Simulation summary

HSE06 hybrid DFT run on IrBiSe (P213), -1.6% uniaxial strain along [111] finished: mean atomic volume = 20.8 Å3/atom